{"compound": "gaseous SnHEt3", "system": "name: triethylhydridotin", "method": "ωB97M-V//ωB97X-D3(BJ)", "remark": "the ion is at best metastable", "Sn 5p share of the extra electron's orbital in the relaxed anion [%]": 38, "H 1s share of the extra electron's orbital in the relaxed anion [%]": 20, "C 2p share of the extra electron's orbital in the relaxed anion [%]": 16, "Sn 5s share of the extra electron's orbital in the relaxed anion [%]": 14, "C 2s share of the extra electron's orbital in the relaxed anion [%]": 5, "share of the extra electron's orbital in the relaxed anion that lies outside the free atoms' occupied shells [%]": 7}